Calculated properties

SO2 (space group P212121), at 4 GPa | r²SCAN+D3(BJ) | longest distance from O to its first shell of neighbours: 1.449 Å | change in volume: -19.40 %
InNbO4 (space group Pnc2), under biaxial strain of -2.4% in the (001) plane | DFT-r2SCAN | longest distance from O to its first shell of neighbours: 2.197 Å | strain normal to the (001) plane: 2.809 %
LaLu3O6 (space group Pmn2_1), under biaxial strain of -1% in the (100) plane | DFT-r2SCAN | longest distance from O to its first shell of neighbours: 2.931 Å | strain normal to the (100) plane: 0.635 %
In2CuGa3O6 (space group C2/m), under biaxial strain of +1.5% in the (001) plane | DFT-r2SCAN | longest distance from O to its first shell of neighbours: 2.229 Å | strain normal to the (001) plane: -0.548 %